Computed values

Q: What does r2SCAN+rVV10 give for Sn2Te3 (Pnma)?
A: The plasma frequency is 1.05 eV, the rms Fermi velocity is 3.77 ×10⁵ m/s, the resistivity times mean free path is 187 ×10⁻¹⁶ Ω m², the lowest plasma frequency is 0.38 eV, the highest plasma frequency is 1.68 eV and the resistivity times mean free path along best axis is 79.2 ×10⁻¹⁶ Ω m².